{"formula": "amorphous InGaZnO_x (In/Ga/Zn molar ratio 2/1/3)", "case": "Zn atom (bonded to 4 O; 3.47 Å from the defect) at an O vacancy (charge +2; the missing O was bonded to 2 In, 1 Ga and 1 Zn; nearest metals In at 2.4 Å, In at 2.5 Å, Zn at 2.6 Å, Ga at 2.8 Å and Zn at 2.9 Å)", "xc": "HSE06 on r2SCAN geometries", "remark": "such values missed their lab check; a learned potential made the glass", "C_Q(⁶⁷Zn) [MHz]": -9.3}
{"formula": "amorphous Ga-Zn oxide (Ga:Zn = 2:1)", "case": "Zn atom (bonded to 4 O; 2.40 Å from the defect) at interstitial H (charge -1; as H on metal; nearest metals Zn at 1.6 Å, Zn at 1.7 Å, Zn at 2.4 Å, Zn at 2.8 Å and Ga at 3.5 Å)", "xc": "HSE06 on r2SCAN geometries", "remark": "such values missed their lab check; a learned potential made the glass; usually not the lowest form at this charge; includes a lasting rearrangement of the glass", "C_Q(⁶⁷Zn) [MHz]": 20.8}
{"formula": "amorphous In-Zn oxide (In:Zn = 1:5)", "case": "Zn atom (bonded to 4 O at 1.95 to 2.06 Å), defect-free, quenched sample 2", "xc": "r²SCAN", "remark": "such values missed their lab check; a learned potential made the glass", "C_Q(⁶⁷Zn) [MHz]": 9.0, "η (EFG)": 0.62}
{"formula": "amorphous InGaZnO_x (In/Ga/Zn molar ratio 3/1/2)", "case": "Zn atom (bonded to 4 O; 2.46 Å from the defect) at interstitial H (charge +1; as a hydroxyl; nearest metals Zn at 2.3 Å, Zn at 2.5 Å, Zn at 2.5 Å, In at 2.6 Å and In at 2.7 Å)", "xc": "LAK on r2SCAN geometries", "remark": "such values missed their lab check; a learned potential made the glass", "C_Q(⁶⁷Zn) [MHz]": 17.3}
{"formula": "amorphous InGaZnO_x (In/Ga/Zn molar ratio 2/1/1)", "case": "Zn atom (bonded to 5 O at 1.97 to 2.19 Å), defect-free, quenched sample 7", "xc": "r2SCAN with semicore states", "remark": "such values missed their lab check; a learned potential made the glass", "C_Q(⁶⁷Zn) [MHz]": 22.2}
{"formula": "a-InGaZnO4 model prepared by cooling at 3 K/ps", "case": "Zn atom (neighbours O at 1.91, 2.09 and 2.09 Å; H at 1.60 Å; nearest metal Ga at 2.82 Å; 1.6 Å from the defect) at an O vacancy holding one H (charge -1; as H on metal; the missing O was bonded to 2 In and 1 Zn; nearest metals In at 1.8 Å, In at 1.8 Å, Zn at 2.0 Å, Ga at 3.0 Å and Ga at 3.4 Å)", "xc": "LAK on r2SCAN geometries", "remark": "such values missed their lab check; a learned potential made the glass; metals trap two of the electrons, and in HSE06 such forms are almost never as stable as charge +1", "C_Q(⁶⁷Zn) [MHz]": 27.4, "η (EFG)": 0.59}
{"formula": "amorphous In-Zn-O with In:Zn = 1:3", "case": "Zn atom (bonded to 5 O at 1.97 to 2.29 Å), defect-free, quenched sample 2", "xc": "r²SCAN", "remark": "such values missed their lab check; a learned potential made the glass; the sign means little, as η is near 1", "C_Q(⁶⁷Zn) [MHz]": 28.7, "η (EFG)": 0.91}
{"formula": "amorphous In-Ga-Zn oxide (In:Ga:Zn = 1:1:2)", "case": "Zn atom (bonded to 4 O at 1.92 to 2.06 Å), defect-free, quenched sample 5", "xc": "r²SCAN", "remark": "such values missed their lab check; a learned potential made the glass", "C_Q(⁶⁷Zn) [MHz]": 29.4, "η (EFG)": 0.34}
{"formula": "amorphous In-Ga-Zn oxide (In:Ga:Zn = 1:3:2)", "case": "Zn atom (bonded to 4 O at 1.94 to 2.03 Å), defect-free, quenched sample 5", "xc": "LAK on r2SCAN geometries", "remark": "such values missed their lab check; a learned potential made the glass", "C_Q(⁶⁷Zn) [MHz]": -14.1}
{"formula": "amorphous Ga-Zn-O with Ga:Zn = 1:1", "case": "Zn atom (bonded to 5 O; 2.91 Å from the defect) at an O vacancy holding one H (charge +1; as H on metal; the missing O was bonded to 2 Ga and 2 Zn; nearest metals Zn at 1.6 Å, Zn at 1.9 Å, Ga at 3.1 Å, Zn at 3.1 Å and Ga at 3.2 Å)", "xc": "r²SCAN", "remark": "such values missed their lab check; a learned potential made the glass; includes a lasting rearrangement of the glass", "C_Q(⁶⁷Zn) [MHz]": -16.3, "η (EFG)": 0.85}
{"formula": "amorphous InGaZnO_x (In/Ga/Zn molar ratio 1/3/6)", "case": "Zn atom (bonded to 4 O; 3.62 Å from the defect) at an O vacancy (charge 0; the missing O was bonded to 1 In and 2 Zn; nearest metals Zn at 1.6 Å, Zn at 1.7 Å, In at 1.9 Å, Zn at 3.0 Å and Zn at 3.0 Å)", "xc": "HSE06 on r2SCAN geometries", "remark": "such values missed their lab check; a learned potential made the glass", "C_Q(⁶⁷Zn) [MHz]": 25.1}
{"formula": "amorphous In-Zn oxide (In:Zn = 2:1)", "case": "Zn atom (bonded to 4 O; to 5 O without the defect; 3.89 Å from the defect) at an O vacancy holding one H (charge +1; as H on metal; the missing O was bonded to 3 In; nearest metals In at 1.8 Å, In at 2.1 Å, In at 3.5 Å, In at 3.6 Å and In at 3.6 Å)", "xc": "r²SCAN", "remark": "such values missed their lab check; a learned potential made the glass; includes a lasting rearrangement of the glass", "C_Q(⁶⁷Zn) [MHz]": 13.0, "η (EFG)": 0.35}